monoclinic Hf₄N₇NbZr₂ (C2/m) by DFT-LDA (remark: doubtful: it includes the strain energy of another functional's geometry) → ΔEf -2.11 eV/atom
monoclinic AlAsGa₄PSb₃ (Cm) by r²SCAN → ΔEf -0.32 eV/atom
HfWTe8 (P422) by GGA-PBE → ΔEf -0.24 eV/atom
tetragonal CdPbSSe (P4/mmm) by r²SCAN → ΔEf -0.59 eV/atom
Ag2HN (R3m) by GGA-PBE → ΔEf 0.66 eV/atom
tetragonal GeMoSi (P4/mmm) by SevenNet-l3i5 (machine-learned potential) → ΔEf -0.28 eV/atom
cubic NiPdSi (F4̄3m) by GGA-PBE → ΔEf -0.15 eV/atom
In4Te2SeS (P3m1) by PBE+D3(BJ) → ΔEf -0.37 eV/atom
trigonal AlCu₂GaO₄ (P3̄m1) by DFT-LDA → ΔEf -1.93 eV/atom
AlSc2InN4 (I4/mmm) by GGA-PBEsol → ΔEf -1.23 eV/atom
Tl2CO3 (P63/mcm) by GGA-PBEsol → ΔEf -1.10 eV/atom [expt.: Tl2CO3 (monoclinic, C2/m): formation enthalpy -699 kJ/mol (298 K)]
trigonal ordered ZnSe₀.₅Te₀.₅ (P3m1) by DFT-LDA → ΔEf -0.52 eV/atom
orthorhombic FeGaNb (Pnma) by GGA-PBE → ΔEf -0.21 eV/atom
trigonal CMoNZr (P3m1) by PET-MAD-S 1.6 (machine-learned potential) → ΔEf -0.60 eV/atom
trigonal S₆Sn₂V (P3̄m1) by DFT-LDA (remark: doubtful: it includes the strain energy of another functional's geometry) → ΔEf -0.61 eV/atom
orthorhombic silicon dioxide (Ima2) by DFT-LDA (remark: doubtful: it includes the strain energy of another functional's geometry) → ΔEf -3.13 eV/atom [expt.: SiO2 (α-quartz, P3121): formation enthalpy -911 kJ/mol (298 K)]
cubic I₆K₂LiSb (Fm3̄m) by r²SCAN → ΔEf -1.18 eV/atom
BaTi2HfO6 (R32) by MACE-MPA-0 (machine-learned potential) → ΔEf -2.99 eV/atom
SnMoO4F2 (Pmmm) by GGA-PBE → ΔEf -1.84 eV/atom
trigonal GaIn₇Se₇Te (P3m1) by r²SCAN (remark: doubtful: it includes the strain energy of another functional's geometry) → ΔEf -0.64 eV/atom
monoclinic ordered Sn₀.₂₅Si₀.₇₅O₂ (C2) by RPBE (remark: doubtful: it includes the strain energy of another functional's geometry) → ΔEf -2.31 eV/atom
antiperovskite CInLa₃ by revPBE → ΔEf -0.37 eV/atom
orthorhombic GeHf₂O₈Si (Cmm2) by LAK (remark: doubtful: it includes the strain energy of another functional's geometry) → ΔEf -3.03 eV/atom
hexagonal HfN₆Nb₅ (P6̄m2) by GGA-PBEsol → ΔEf -1.42 eV/atom